At the r2SCAN+U level, trigonal MnSnWO$_6$ (space group P-31c) shows a second-order elastic constant C$_{11}$ of 273 GPa, a second-order elastic constant C$_{12}$ of 138 GPa, a second-order elastic constant C$_{13}$ of 67.3 GPa, a second-order elastic constant C$_{33}$ of 138 GPa, a second-order elastic constant C$_{44}$ of 41.9 GPa and a second-order elastic constant C$_{15}$ of -4.9 GPa. According to r2SCAN+rVV10, monoclinic C$_{12}$H$_{10}$MnN$_2$O$_6$ (space group C2/c) has a second-order elastic constant C$_{11}$ of 36.0 GPa, a second-order elastic constant C$_{12}$ of 18.8 GPa, a second-order elastic constant C$_{13}$ of 11.2 GPa, a second-order elastic constant C$_{22}$ of 110 GPa, a second-order elastic constant C$_{23}$ of 11.0 GPa and a second-order elastic constant C$_{33}$ of 28.7 GPa. According to DFT-r2SCAN, orthorhombic Ni$_2$PdB (space group Cmcm) has a second-order elastic constant C$_{11}$ of 276 GPa, a second-order elastic constant C$_{12}$ of 209 GPa, a second-order elastic constant C$_{13}$ of 235 GPa, a second-order elastic constant C$_{22}$ of 316 GPa, a second-order elastic constant C$_{23}$ of 159 GPa and a second-order elastic constant C$_{33}$ of 271 GPa. At the DFT-r2SCAN level, orthorhombic CoGeTe (space group Pbca) shows a second-order elastic constant C$_{44}$ of 78.3 GPa, a second-order elastic constant C$_{55}$ of 73.2 GPa and a second-order elastic constant C$_{66}$ of 94.4 GPa. At the DFT-r2SCAN level, trigonal CsGd(SO$_4$)$_2$ (space group P-3) shows a second-order elastic constant C$_{15}$ of -0.9 GPa. According to r2SCAN+rVV10, triclinic (H$_3$O)Na$_3$(UO$_2$)$_2$(SeO$_3$)$_4$·H$_2$O (space group P-1) has a second-order elastic constant C$_{44}$ of 18.2 GPa, a second-order elastic constant C$_{55}$ of 9.8 GPa, a second-order elastic constant C$_{66}$ of 16.5 GPa, a second-order elastic constant C$_{14}$ of 3.1 GPa, a second-order elastic constant C$_{15}$ of 3.7 GPa and a second-order elastic constant C$_{16}$ of 0.2 GPa. According to DFT-r2SCAN, orthorhombic Fe$_2$Ir (space group Cmcm) has a second-order elastic constant C$_{11}$ of 333 GPa, a second-order elastic constant C$_{12}$ of 167 GPa, a second-order elastic constant C$_{13}$ of 188 GPa, a second-order elastic constant C$_{22}$ of 369 GPa, a second-order elastic constant C$_{23}$ of 94.4 GPa and a second-order elastic constant C$_{33}$ of 398 GPa. At the DFT-r2SCAN level, monoclinic Zr$_6$As$_2$N (space group C2/m) shows a second-order elastic constant C$_{11}$ of 202 GPa, a second-order elastic constant C$_{12}$ of 101 GPa, a second-order elastic constant C$_{13}$ of 97.4 GPa, a second-order elastic constant C$_{22}$ of 232 GPa, a second-order elastic constant C$_{23}$ of 109 GPa and a second-order elastic constant C$_{33}$ of 225 GPa. According to DFT-r2SCAN, orthorhombic SrLaGaGe (space group Amm2) has a second-order elastic constant C$_{11}$ of 99.0 GPa, a second-order elastic constant C$_{12}$ of 28.2 GPa, a second-order elastic constant C$_{13}$ of 24.1 GPa, a second-order elastic constant C$_{22}$ of 92.6 GPa, a second-order elastic constant C$_{23}$ of 30.0 GPa and a second-order elastic constant C$_{33}$ of 81.2 GPa. At the r2SCAN+rVV10 level, Ti3TaTe8 (space group R-3m) shows a second-order elastic constant C$_{11}$ of 84.7 GPa, a second-order elastic constant C$_{12}$ of 20.0 GPa, a second-order elastic constant C$_{13}$ of 11.1 GPa, a second-order elastic constant C$_{33}$ of 40.9 GPa, a second-order elastic constant C$_{44}$ of 8.3 GPa and a second-order elastic constant C$_{14}$ of 0.2 GPa. According to DFT-r2SCAN, monoclinic Y$_6$As$_5$Se (space group C2/m) has a second-order elastic constant C$_{44}$ of 71.0 GPa, a second-order elastic constant C$_{55}$ of 70.3 GPa, a second-order elastic constant C$_{66}$ of 57.8 GPa, a second-order elastic constant C$_{15}$ of -17.5 GPa, a second-order elastic constant C$_{25}$ of 18.5 GPa and a second-order elastic constant C$_{35}$ of 0.5 GPa. At the r2SCAN+rVV10 level, triclinic SrBi$_5$O$_9$ (space group P1) shows a second-order elastic constant C$_{45}$ of 5.2 GPa, a second-order elastic constant C$_{46}$ of -2.5 GPa and a second-order elastic constant C$_{56}$ of 8.7 GPa. At the DFT-r2SCAN level, monoclinic Mn$_2$Al$_9$ (space group P2$_1$/c) shows a second-order elastic constant C$_{44}$ of 56.4 GPa, a second-order elastic constant C$_{55}$ of 42.0 GPa, a second-order elastic constant C$_{66}$ of 45.6 GPa, a second-order elastic constant C$_{15}$ of 4.9 GPa, a second-order elastic constant C$_{25}$ of -11.0 GPa and a second-order elastic constant C$_{35}$ of 4.7 GPa. According to r2SCAN+U, triclinic MgFe$_2$NbO$_6$ (space group P1) has a second-order elastic constant C$_{45}$ of -1.5 GPa, a second-order elastic constant C$_{46}$ of 3.8 GPa and a second-order elastic constant C$_{56}$ of -8.6 GPa. At the DFT-r2SCAN level, orthorhombic Sc$_6$Zn$_5$Ga (space group Cmmm) shows a second-order elastic constant C$_{44}$ of 76.9 GPa, a second-order elastic constant C$_{55}$ of 77.9 GPa and a second-order elastic constant C$_{66}$ of 26.1 GPa. At the r2SCAN+rVV10 level, BaAg2GeSe3S (space group P1) shows a second-order elastic constant C$_{44}$ of 16.6 GPa, a second-order elastic constant C$_{55}$ of 16.0 GPa, a second-order elastic constant C$_{66}$ of 19.2 GPa, a second-order elastic constant C$_{14}$ of -5.1 GPa, a second-order elastic constant C$_{15}$ of 7.8 GPa and a second-order elastic constant C$_{16}$ of -8.3 GPa. At the DFT-r2SCAN level, orthorhombic Ca$_3$Zn$_2$In$_2$ (space group Cmmm) shows a second-order elastic constant C$_{44}$ of 31.7 GPa, a second-order elastic constant C$_{55}$ of 34.4 GPa and a second-order elastic constant C$_{66}$ of 38.2 GPa. At the r2SCAN+U level, triclinic ZnMn$_2$GaO$_6$ (space group P1) shows a second-order elastic constant C$_{45}$ of 8.6 GPa, a second-order elastic constant C$_{46}$ of -0.7 GPa and a second-order elastic constant C$_{56}$ of 14.0 GPa. According to DFT-r2SCAN, orthorhombic Y$_4$O$_4$Se$_3$ (space group Amm2) has a second-order elastic constant C$_{11}$ of 199 GPa, a second-order elastic constant C$_{12}$ of 51.9 GPa, a second-order elastic constant C$_{13}$ of 48.2 GPa, a second-order elastic constant C$_{22}$ of 205 GPa, a second-order elastic constant C$_{23}$ of 60.8 GPa and a second-order elastic constant C$_{33}$ of 146 GPa. According to r2SCAN+rVV10, rhombohedral MnPt$_3$O$_8$ (space group R-3m) has a second-order elastic constant C$_{11}$ of 359 GPa, a second-order elastic constant C$_{12}$ of 100 GPa, a second-order elastic constant C$_{13}$ of 33.6 GPa, a second-order elastic constant C$_{33}$ of 57.0 GPa, a second-order elastic constant C$_{44}$ of 16.8 GPa and a second-order elastic constant C$_{14}$ of 3.3 GPa. According to r2SCAN+rVV10, orthorhombic La$_3$Bi$_2$Sb (space group Immm) has a second-order elastic constant C$_{44}$ of 20.1 GPa, a second-order elastic constant C$_{55}$ of 59.4 GPa and a second-order elastic constant C$_{66}$ of 20.1 GPa. According to r2SCAN+rVV10, orthorhombic Cs$_2$SnTe$_4$ (space group Pnma) has a second-order elastic constant C$_{44}$ of 7.6 GPa, a second-order elastic constant C$_{55}$ of 9.5 GPa and a second-order elastic constant C$_{66}$ of 10.9 GPa. According to DFT-r2SCAN, orthorhombic ZrTa$_2$Ga (space group Cmcm) has a second-order elastic constant C$_{11}$ of 184 GPa, a second-order elastic constant C$_{12}$ of 96.1 GPa, a second-order elastic constant C$_{13}$ of 158 GPa, a second-order elastic constant C$_{22}$ of 292 GPa, a second-order elastic constant C$_{23}$ of 82.3 GPa and a second-order elastic constant C$_{33}$ of 221 GPa. According to DFT-r2SCAN, monoclinic KLaP$_4$O$_{12}$ (space group P2$_1$) has a second-order elastic constant C$_{44}$ of 26.1 GPa, a second-order elastic constant C$_{55}$ of 46.1 GPa, a second-order elastic constant C$_{66}$ of 36.8 GPa, a second-order elastic constant C$_{15}$ of -6.1 GPa, a second-order elastic constant C$_{25}$ of -9.1 GPa and a second-order elastic constant C$_{35}$ of -0.8 GPa.